{"compound": "Sc4Se3SCl4", "space_group": "Fmm2", "method": "r²SCAN+D3(BJ)", "volume [Å³/atom]": 24.2}
{"compound": "ZrTi₂Co₆Ge₃", "space_group": "Immm, no. 71", "method": "r²SCAN+rVV10", "volume [Å³/atom]": 12.6}
{"compound": "HfNiCuIn", "space_group": "F4̄3m, no. 216", "method": "mBEEF", "volume [Å³/atom]": 15.3}
{"compound": "MnFe₂Co", "space_group": "I4/mmm, no. 139", "method": "r2SCAN", "remark": "doubtful: it relaxed to a cell whose proportions differ from the given one's by over 8%", "volume [Å³/atom]": 12.3}